DFT results

Task: estimate the hybrid DFT (HSE06) result for a Te-for-Br substitution in CsBrF₆ in R3̄m (1 in every 4 substituted) (remark: doubtful: it includes the strain energy of another functional's geometry).
Answer: substitutional energy -6.7 eV

Task: estimate the PET-MAD-S 1.6 (machine-learned potential) result for Hf₄CN in I4₁md.
Answer: cell volume per atom 16 Å³ per atom

Task: estimate the DFT (PBEsol) result for an intermetallic TiPdAu₂(001) slab in Pmmn (9.9 Å thick layer).
Answer: density of states within about 0.2 eV of the Fermi energy 0.829 states/eV per atom

Q: What does DFT (PBEsol) give for an intermetallic TiNiAl₆(010) slab in C2/m (3.9 Å thick layer)?
A: The density of states within about 0.2 eV of the Fermi energy is 0.721 states/eV per atom, the spin polarisation of the electronic states near the Fermi level is 20.30 % and the max. atomic spin moment ms is 0.621 μB.